Calculated properties

formula & space group & case & method & surface energy σ [J/m^2] \\
\hline
Ac$_{3}$SnS$_{2}$(100) surface & Pmma, No. 51 & - & r²SCAN & 0.53 \\
CaAu3Ga4 & P4/mmm & (102) surface & r2SCAN+rVV10 & 1.05 \\
KBa$_{2}$VO$_{5}$(101) surface & I4/mcm, No. 140 & - & r²SCAN & 0.59 \\
Hf9V11Si10 & P4 & (001) surface & r²SCAN & 2.40 \\
V$_{5}$B$_{6}$(110) surface & Pmma, No. 51 & - & r²SCAN & 3.34 \\
C1b MnAuSn(331) surface & - & - & r²SCAN & 1.01 \\
SrMo$_{4}$Re$_{2}$Se$_{8}$(100) surface & P$\bar{1}$, No. 2 & - & r²SCAN & 0.45 \\
ordered Sn$_{0.5}$Ge$_{0.5}$Se$_{2}$(110) surface & I$\bar{4}$, No. 82 & - & r2SCAN+rVV10 & 0.45 \\
Sc$_{3}$WRe$_{5}$(10$\bar{1}$7) surface & R$\bar{3}$m, No. 166 & - & PBEsol & 2.96 \\
MgZnSe2 & Pna21 & (100) surface & r2SCAN+rVV10 & 0.54 \\
LaNiSn$_{2}$(111) surface & Cmcm, No. 63 & NM calculation & r²SCAN & 0.98 \\
Cd3GeTe4 & P-43m & (110) surface & r²SCAN & 0.18 \\